First-principles data

With DFT (PBEsol), we obtain for Al₃Cu₄Hf (space group P4/mmm) a formation energy from the elements of -0.25 eV atom⁻¹. Calculations on SnGeO4 (space group Cmmm) (+3% biaxial strain in the (001) plane, other dimensions held) with GW (G₀W₀@HSE06) yield a calculated Eg (direct) of 2.939 eV. Calculations on W₂MgCaO₈ (space group I4̄) with DFT-LDA yield a mean electronic dielectric constant ε∞ of 4.280, an orientationally averaged refractive index in the long-wavelength limit of 2.069 and an optical anisotropy Δn (ne − no) of 0.032. With hybrid DFT (HSE06), we obtain for ZnCu₂Br₄ (space group I4̄2m) a calculated Eg (direct) of 2.883 eV. Calculations on ScPd2InGa2 (space group P-3m1) with DFT (PBEsol) (remark: without LO-TO splitting) yield a maximum zone-center phonon frequency (no LO-TO splitting) of 241 cm⁻¹. Calculations on CuPt-ordered InAs₀.₅Sb₀.₅ (space group R3m) with DFT (PBEsol) yield a Hill shear modulus of 22.40 GPa, an isotropic Young's modulus in the Voigt–Reuss–Hill (VRH) scheme of 58.15 GPa, a single-crystal elastic constant C11 of 81.71 GPa, a single-crystal elastic constant C12 of 33.17 GPa, a single-crystal elastic constant C13 of 28.25 GPa and a single-crystal elastic constant C33 of 89.32 GPa. With SevenNet-0+D3(BJ) (machine-learned potential), we obtain for Sr₄Sb₂O (space group I4mm) (-2% uniaxial strain along [001]) a volume of 29.4 Å3/atom. With optB86b-vdW, we obtain for Cu₂LaSi₃ (space group P6/mmm) a density of states within about 0.2 eV of the Fermi energy of 0.314 states/eV per atom.